DFT results

We ran M06-2X on Er substituting for Sc in wolframite-type ScNbO4 (P2/c) (1 in 4) and found that its calculated gap between filled and empty levels is 8.561 eV, its net spin moment of the cell is 3 μB and its largest spin moment on one atom is 2.924 μB. We ran rVV10 on a neutral Sb antisite on the Ge site (Sb_{Ge}) (6-fold site) in monoclinic ordered GeSb2S0.5Te3.5 (Cm, no. 8) (42-site supercell) and found that its calculated gap between filled and empty levels is 0.000 eV. When Mo substituting for Te in alpha-TeO2 (P41212) (25% Mo) is calculated with r2SCAN, the calculated gap between filled and empty levels is 0.341 eV. We ran HSE06 on Cu substituting for Ni (Cu_{Ni}) (site 2 of 2) in kagome-staircase Ni3V2O8 (1-in-6 replacement) and found that its calculated gap between filled and empty levels is 2.904 eV, its net spin moment of the cell is 11 μB and its largest spin moment on one atom is 1.703 μB. We ran HSE06 on a neutral Mo-site vacancy (V_{Mo}) (site 2 of 3) in hexagonal molybdenum telluride (MoTe2) (P-6m2, no. 187) (48-site supercell) (remark: doubtful: the k-points may have missed a band edge, or a crossing of bands) and found that its calculated gap between filled and empty levels is 0.055 eV. We ran PBEsol+SOC on Ag substituting for Mn (next to 4 Al and 4 Mn) in Mn2CoAl (F-43m) (25% Ag) (remark: doubtful: the moment doesn't fit the electron count, so bands are partly filled on this k-mesh) and found that its calculated gap between filled and empty levels is 0.000 eV. We ran N12 on Ta2Nb6AsP7 (Amm2) and found that its calculated gap between filled and empty levels is 0.000 eV. We ran PBEsol on Bi substituting for Sn in BaGaSnH (P3m1) (1 in 9) and found that its calculated gap between filled and empty levels is 0.000 eV. When SrCd2As2 (P-3m1) is calculated with AM05, the calculated gap between filled and empty levels is 0.096 eV. When As substituting for P (As_{P}) in filled skutterudite ThRu4P12 (1-in-24 replacement) is calculated with PBEsol, the calculated gap between filled and empty levels is 0.076 eV. When a neutral Sb-on-In antisite (site 5 of 5) in In5Al3As6Sb2 (P1) (32-atom cell) is calculated with PBEsol, the calculated gap between filled and empty levels is 0.000 eV. When a neutral F-site vacancy (v_{F}) (site 1 of 2) in trigonal barium indium vanadium fluoride (BaInVF6) (P3m1, no. 156) (27-site supercell) is calculated with HSE06, the calculated gap between filled and empty levels is 0.722 eV, the net spin moment of the cell is 7 μB and the largest spin moment on one atom is 2.269 μB. When a neutral O-site vacancy (V_{O}) in cubic calcium tin oxide (Ca6Sn2O) (Fm-3m, no. 225) (36-site supercell) is calculated with vdW-DF, the calculated gap between filled and empty levels is 0.196 eV. When a neutral Mg interstitial (Mg_{i}) in triclinic magnesium gold fluoride (MgAuF5) (P-1, no. 2) (28-site supercell) is calculated with HSE06, the calculated gap between filled and empty levels is 2.014 eV. We ran TM on In substituting for Zn (next to 4 Te) in HgZnSeTe (P-4m2) (1 in 8) and found that its calculated gap between filled and empty levels is 0.000 eV. We ran r2SCANh on monoclinic CuAsF5 (C2/c, no. 15) (remark: not the ground state) and found that its calculated gap between filled and empty levels is 3.329 eV and its largest spin moment on one atom is 0.825 μB. We ran HISS on a neutral Cl-site vacancy (V_{Cl}) in a sheet of AlOCl (24-site supercell) and found that its calculated gap between filled and empty levels is 2.804 eV, its net spin moment of the cell is 1 μB and its largest spin moment on one atom is 0.142 μB. When As substituting for P in TaP (I41md) (1 in 18) is calculated with r2SCAN, the calculated gap between filled and empty levels is 0.000 eV. When Cd substituting for Ta in B-Ta2O5 (C2/c) (1 in 8) is calculated with r2SCAN, the calculated gap between filled and empty levels is 0.143 eV. We ran LDA on Ge substituting for In (Ge_{In}) in cubic intermetallic YCu4In (F-43m, no. 216) (1-in-8 replacement) and found that its calculated gap between filled and empty levels is 0.000 eV. When a neutral Si vacancy in Ge11Si (P-4m2) (48-atom cell) is calculated with LDA, the calculated gap between filled and empty levels is 0.000 eV. When Tl substituting for In in AgInSe2 (R-3m) (1 in 7) is calculated with HSE06, the calculated gap between filled and empty levels is 0.151 eV. When Al substituting for Cd (site 2 of 6) in CdO (P3m1) (1 in 24) is calculated with r2SCAN+D3(BJ), the calculated gap between filled and empty levels is 0.000 eV. We ran PBEsol on S substituting for Te in Cu2HgSnTe4 (I-42m) (1 in 16) and found that its calculated gap between filled and empty levels is 0.000 eV. When a neutral Ge-on-Sn antisite (site 4 of 7) in Sn7Ge9 (P1) (32-atom cell) is calculated with r2SCAN0, the calculated gap between filled and empty levels is 0.000 eV. When I substituting for Te (I_{Te}) (3-fold site) in monoclinic ruthenium iron telluride (RuFeTe4) (P2/m, no. 10) (1-in-16 replacement) is calculated with r2SCAN+rVV10 (remark: doubtful: the run may have ended in a false, metastable or unconverged electronic or spin state), the calculated gap between filled and empty levels is 0.000 eV. When a neutral O-site vacancy (V_{O}) (3-fold site) in monoclinic Sr2MgPoO6 (C2/m, no. 12) (30-site supercell) is calculated with HSE06, the calculated gap between filled and empty levels is 1.815 eV. When Ga substituting for Si in Ge5Si (P-6m2) (1 in 8) is calculated with LDA, the calculated gap between filled and empty levels is 0.000 eV. When Al substituting for Mo (Al_{Mo}) in C40 MoSi2 (1-in-9 replacement) is calculated with HSE06, the calculated gap between filled and empty levels is 0.000 eV. We ran HSE06 on Cd substituting for In (Cd_{In}) (site 6 of 6) in monoclinic ZnIn6GeN8 (Pm, no. 6) (1-in-12 replacement) (remark: doubtful: the moment doesn't fit the electron count, so bands are partly filled on this k-mesh) and found that its calculated gap between filled and empty levels is 0.000 eV, its net spin moment of the cell is 0.500 μB and its largest spin moment on one atom is 0.208 μB. When a neutral Bi-on-Te antisite in BiSbTe (Pnma) (24-atom cell) is calculated with HSE06, the calculated gap between filled and empty levels is 0.000 eV. When Sr substituting for Ba (Sr_{Ba}) in cubic barium boride (BaB6) (Pm-3m, no. 221) (1-in-4 replacement) is calculated with r2SCAN, the calculated gap between filled and empty levels is 0.000 eV.